Computed values

| Crystal | Symmetry | Case | Functional | Remark | Result |
|---|---|---|---|---|---|
| Ir(cod)Cp adsorbed on Ir(211) precovered with 7.7 O per nm² | - | 1.82 nm² cell, cod: 1,5-cyclooctadiene | r²SCAN+rVV10//rev-vdW-DF2 | the same calculation in rev-vdW-DF2 missed its lab check on clean surfaces | formation energy (against Ir(cod)Cp(g)) -2.35 eV |
| elementary step HCOOH* → COOH* + H* on PF3-covered Rh(111) with 3.0 preadsorbed PF3 per nm² | - | supercell area of 1.01 nm² | RPBE//rev-vdW-DF2 | any barrier to entering the layer is left out | apparent activation energy relative to the gas-phase reactant 0.55 eV |
| the gas-phase ligand exchange VCl4 + BH3 → VHCl3 + BH2Cl | - | - | PW6B95-D3(BJ)//ωB97X-D3(BJ) | not checked against measurements | heat of reaction ΔH at 298 K 32.7 kJ/mol |
| Al(C2H5)3 adsorbed on Al-terminated Al3Ta(110) precovered with 15.1 F per nm² | - | 1.4 nm² cell | r²SCAN+rVV10//rev-vdW-DF2 | the same calculation in rev-vdW-DF2 missed its lab check on clean surfaces; the surface itself rearranges; the layer has a lower arrangement that the search missed; the search may have missed a lower arrangement of the layer; may include a further rebuilding of the surface | chemisorption or physisorption energy (negative if bound) -1.13 eV |
| bare Pt(111) | - | reaction ZnEt* → Zn* + Et* (further dissociation; following ZnEt2 → ZnEt* + Et*; the grafted Zn is bonded to three Pt of the surface), 1.07 nm² cell | r²SCAN+rVV10 | not checked against measurements; its electronic state is in doubt | reaction energy ΔE -0.09 eV |
| non-crystalline In-Ga oxide of metal composition In:Ga = 2:1 | - | O atom (bonded to 4 In; 2.93 Å from the defect) at interstitial H (charge +1; as a hydroxyl; nearest metals In at 2.6 Å, Ga at 2.6 Å, In at 2.7 Å, In at 2.8 Å and In at 3.5 Å) | HSE06 on r²SCAN geometries | such values missed their lab check; a learned potential made the glass | ¹⁷O quadrupolar coupling constant C_Q -2.08 MHz |
| zinc-blende InP | - | rhenium substitutional on indium, ground-state configuration in each charge state | DD-r²SCAN | - | defect relaxation volume for q = 0 -14.4 Å³; dE_f/dε for biaxial strain in the (001) plane, tension positive, q = 0 58 meV/%; ∂E_form/∂ε for [110] uniaxial loading with free lateral relaxation, tensile strain positive, charge 0 29 meV/% |
| SMoSe/SeMoS bilayer of Janus MoSSe in the AbA BcB configuration | - | under a normal load of 8 GPa, stacking sequence read from the bottom, uppercase = anion | r²SCAN+rVV10 | not checked against measurements | net electron gain of the top layer from the bottom layer 3.91 ×10¹² cm⁻² |
| monoclinic Ga2O3 | - | aluminum substitutional on gallium complexed with a calcium substitutional on gallium, charge +1, spin 1, on the Ga site with 6 O at a mean 2.00 Å and the Ga site with 6 O at a mean 2.00 Å, about C1 symmetry, nucleus: Ga with 6 O at 1.93 to 2.07 Å, 2.07 Å from the atom with the most spin | hybrid DFT (HSE06) | the isotropic part lacks core polarization | ⁶⁹Ga principal hyperfine coupling constant (smallest in magnitude) -21.4 MHz; ⁶⁹Ga A-tensor eigenvalue of intermediate magnitude -21.8 MHz; largest-magnitude principal value of the ⁶⁹Ga hyperfine tensor -22.5 MHz |
| a-InGaZnO (In:Ga:Zn = 1:2:1) | - | O atom (bonded to 1 In and 2 Ga; 3.34 Å from the defect) at an O vacancy (charge +2; the missing O was bonded to 1 In, 1 Ga and 1 Zn; nearest metals Zn at 2.5 Å, In at 2.8 Å, Ga at 2.9 Å, Ga at 3.2 Å and Zn at 3.3 Å) | HSE06 on r²SCAN geometries | such values missed their lab check; a learned potential made the glass | ¹⁷O quadrupolar coupling constant C_Q 5.56 MHz |
| 3C polytype of SiC (F-43m) in which lead substitutes for 1.56% of the carbon atoms (7.6×10²⁰ dopants per cm³) | - | host at its undoped r2SCAN lattice constants, with an ordered array of neutral impurities | DFT (r2SCAN) | not checked against measurements | mean stress-free linear lattice strain 0.643 %; fractional lattice constant change divided by dopant number density 8.50 Å³; theoretical Eg(strained) − Eg(unstrained) for the dopant-induced lattice strain alone 0.013 eV |
| elementary step CH3OH* → CH3O* + H* on (CH3)3CN-covered Mo(321) with 3.0 preadsorbed (CH3)3CN per nm² | - | supercell area of 1.67 nm² | harmonic transition-state theory on r²SCAN+rVV10//rev-vdW-DF2 | the same calculation in rev-vdW-DF2 missed its lab check on clean surfaces' barriers; the layer has a lower arrangement that the search missed; the search may have missed a lower arrangement of the layer | log10 of the forward rate constant in s⁻¹ at 200 °C 11.4; log10 of the forward rate constant in s⁻¹ at 300 °C 11.7; log10 of the forward rate constant in s⁻¹ at 400 °C 12.0; lg(k_rev/s⁻¹) at 300 °C, site-normalised, unit coverages -6.1 |
| clean InAs(110) | - | surface As atom (bonded to H and 3 In; 0.4 Å below the adsorbate-free surface's top heavy atom) beside the adsorbed product of the step H2O → OH* + H* (H2O dissociates at a bond to H), adsorbed at an areal density of 0.64/nm² | r²SCAN+rVV10 | the product may have lower forms | internuclear distance of the arsenic-hydrogen bond 1.51 Å; shortest As–In bond length 2.62 Å; length of the longest arsenic–indium bond 2.76 Å |
| gaseous CoBr3 | - | name: cobalt tribromide | binary-encounter-Bethe (BEB) theory on G0W0 levels//ωB97X-D3(BJ) | not checked against measurements | total ionization cross section at an incident electron energy of 12 eV 0.570 Å²; total ionization cross section at an incident electron energy of 15 eV 3.12 Å²; total ionization cross section at an incident electron energy of 20 eV 6.84 Å²; total ionization cross section at an incident electron energy of 30 eV 11.4 Å²; total ionization cross section at an incident electron energy of 50 eV 14.8 Å²; total ionization cross section at an incident electron energy of 70 eV 15.3 Å² |
| boron-doped R3m InGaZnO4 with a dopant concentration of 1.4×10²¹ cm⁻³ (11.1% of the zinc sites) | - | ordered uncharged dopants of point symmetry m, crystal with separate gallium and zinc layers, r2SCAN-optimized lattice of the undoped material, spin-orbit effects ignored | LAK on r²SCAN geometries | not checked against measurements; another form is close in energy, and other methods may prefer it | energy shift of the top of the valence band on doping, with the cores of the host atoms lined up -0.098 eV; unfolded spectral weight of the valence band maximum 68 %; VBM weight on B 0.0 %; doping-induced conduction band edge shift (aligned at the host cores) -0.085 eV; remaining spectral weight at the bottom of the conduction band 97 %; projection of the CBM state onto B 0.6 % |
| Ti(CH2)(CH3)* → Ti(CH3)* + CH2* on the Si/Ti-terminated C54-TiSi2(131) surface, indexed with a < b < c | - | - | RPBE//rev-vdW-DF2 | the saddle has no imaginary mode on a rigid slab | activation barrier relative to the adsorbed reactant 0.69 eV |
| hydroxylated monoclinic HfO2(-111), with 2.3 terminal OH and 2.3 bridging OH per nm² | - | N atom (bonded to H, and to O and 2 Hf of the surface) of intact adsorbed NH, coverage 0.76 per nm² | r²SCAN ΔSCF on r²SCAN+rVV10 geometries | not checked against measurements | nitrogen 1s core-electron binding energy shift (ΔCEBE) from N bonded to 3 H in gaseous NH3 -1.08 eV; N 1s XPS shift due to initial-state effects, relative to N with 3 bonded H neighbors in NH3 vapor 2.05 eV; N 1s core-level shift minus its initial-state part, relative to N bonded to 3 H in gas-phase NH3 -3.13 eV |
| a-HfO2-coated a-InGa3Zn2O8 | - | Hf atom (bonded to 8 O at 1.99 to 2.40 Å; 3.2 Å from the defect's centre; 2.9 Å into the amorphous HfO2 from the interface) at an O vacancy with added N (charge +4; spin moment 1 μB; 0.3 Å into the amorphous HfO2 from the interface) in a stack | PBEsol ΔSCF on HSE06 geometries | atoms' shifts narrowly missed their lab check; one small model of the interface; includes a wider rearrangement of the stack; atoms move off their sites; the frozen core made Hf's shifts 21% too large in test molecules | initial-state contribution to the Hf 4f core-level shift relative to the mean line position inside defect-free amorphous HfO2 0.46 eV; final-state contribution to the Hf 4f core-level shift relative to the mean line inside defect-free amorphous HfO2 -0.08 eV |
| (2×1)-reconstructed Si(100) surface with each dimer atom capped by a single H | - | band of the Si-H stretch of SiH bonded to three Si (5 modes per cell) at the reacting site before the step Si-H* + Ir(acac)3 → Si-Ir(acac)2* + Hacac, 1.2 nm² surface cell | rev-vdW-DF2 | - | bond length averaged over the stretching bonds 1.505 Å |
| gaseous PGMEA | - | name: 1-methoxy-2-propyl acetate | binary-encounter-Bethe (BEB) theory on G0W0 levels//ωB97X-D3(BJ) | not checked against measurements | peak position of the electron-impact ionization cross section 82 eV |
| short-circuited Re(0001)/Pca2_1-ZrO2(111)/Re(0001) heterostructure | - | hcp rhenium constrained to the film's in-plane cell, film 6 cationic layers thick, one domain, sharp interfaces, polarization defined against the cubic fluorite parent | LDA on r²SCAN+rVV10 geometries | the same calculation in r2SCAN+rVV10 missed its lab check; includes any change in the interface's bonding | ΔφBn on switching P from pointing toward the electrode to pointing away from it 0.17 eV |
| the reaction Ta((CH3)3CN)(N(CH3)2)3(NH2)* + H* → Ta((CH3)3CN)(N(CH3)2)2(NH2)* + HN(CH3)2* on N-terminated ε-TaN(10-11) | - | - | optB88-vdW//rev-vdW-DF2 | the same calculation in rev-vdW-DF2 missed its lab check; only an estimate, as no saddle converged; further bonds break past the saddle | Ea relative to separately adsorbed reactants 1.99 eV |
| ZrO2 with the monoclinic P21/c structure and dual cation substitution by Ba (3.12%) and Mo (3.12%) | - | stress-free, Zr30BaMoO64 SQS supercell, one configuration | hybrid DFT (HSE06) | not checked against measurements | min(apc, bpc, cpc) 5.174 Å; middle pseudocubic lattice parameter 5.204 Å; longest pseudocubic lattice constant 5.364 Å |
| α-quartz SiO2(0001) with 9.7 F per nm² | - | etch step (*O)2SiF2 + Cl2(g) → (*O)SiClF2 + *OCl (Cl2 breaking the Si-O back bond), 1.44 nm² cell | rev-vdW-DF2//r²SCAN+rVV10 | not checked against measurements | energy of adsorption before the reaction step (negative if bound) -0.16 eV; energy of reaction, separated reactants to product 1.88 eV; reaction energy from the separated reactants to the product, at the best site found 1.85 eV |
| clean In0.5Ga0.5As(110) | - | surface In atom (bonded to 3 As, and to Cl of the adsorbate; 0.3 Å below the adsorbate-free surface's top heavy atom) beside reacted HCl (split into Cl (on In) and H (on As)), adsorbed at an areal density of 0.69/nm² | r²SCAN ΔSCF on r²SCAN+rVV10 geometries | its lab check passed, but had no case like this; the alloy is an ordered stand-in; its calibration, in a metal, may not carry over; other products may be lower | In 3d5/2 BE (vs. E_vac of the adsorbate-free surface, one-point calibration to experiment) 448.81 eV |
| HfCp(NMe2)3 adsorbed on hydroxylated wurtzite ZnO(0001), with 5.6 bridging OH per nm² | - | coverage 0.92 per nm², intact | RPBE-D3//r²SCAN+rVV10 | not checked against measurements; partly dissociated, with a bond stretched by over 18%; the slab has an unscreened polarization field; a bond of the surface opens | E_slab+ads − E_slab − E_ads,free -2.59 eV |
| gas-phase dissociative ionization e⁻ + ScH(NMe2)2 → Sc(NMe2)2⁺ + H + 2 e⁻ | - | - | PBE0-D3(BJ)//ωB97X-D3(BJ) | not checked against measurements | thermochemical reaction threshold ΔE(0 K) 8.34 eV |
| CH3N(CH3)CH2CH2NCH2 on the mixed cobalt/silicon-terminated CoSi2 (110) surface | - | - | detailed balance with unit sticking on rev-vdW-DF2 | this method missed its lab check on binding energies | desorption rate constant at 200 °C, log10(k/s⁻¹) -6.4; desorption rate constant at 300 °C, log10(k/s⁻¹) -1.8; desorption rate constant at 400 °C, log10(k/s⁻¹) 1.5 |
| alpha-Al2O3 | R-3c | Hf on Al's site next to interstitial H, net spin 0 μB at charge +2 and 1 μB at charge +1, in a metastable form at charge +1 | HISS | one charge is never the lowest (negative U); the pair isn't bound at some charges; such barriers missed their lab check, and real ones can be far lower | classical thermal barrier for electron capture from the 1D configuration-coordinate model, starting charge state +2 0.19 eV; Marcus barrier height for electron trapping at the defect with charge +2 0.19 eV |
| GaN(10-10), with one NH2 on each top Ga and one H on each top N, after adsorbing 8.1 HF per nm² | - | removal of one surface atom as NH3(g), 0.99 nm² cell | RPBE//r²SCAN+rVV10 | not checked against measurements; an upper bound | energy cost of removal at the easiest site found, with any ligands abstracted from the surface 0.24 eV |
| H_i defect in amorphous In-W oxide, cation ratio In:W = 5:1 | - | electron chemical potential at the CBM, ½H2 as the reservoir | DD-PBE0 | a learned potential made the glass; not checked against measurements; single trapped electrons weren't searched, and may be lower in hybrids | formation energy standard deviation among defect sites, charge +1 0.24 eV; formation energy standard deviation among defect sites, charge -1 0.31 eV; standard deviation of the formation energy over sites in charge state -1 (only hydride configurations counted for charge -1) 0.29 eV |
| pristine Al(111) | - | surface Al atom (bonded to H and 9 Al; level with the adsorbate-free surface's top heavy atom; one of 2 alike) beside the adsorbed product of the step H2 → H* + H* (H2 dissociates at a bond to H), adsorbed at an areal density of 0.91/nm² | PBEsol ΔSCF on r²SCAN+rVV10 geometries | its lab check passed, but had no case like this; the product may have lower forms | Al 2p3/2 BE (vs. EF, one-point calibration to experiment) 72.79 eV; Al 2p3/2 binding energy shift relative to the substrate peak 0.15 eV |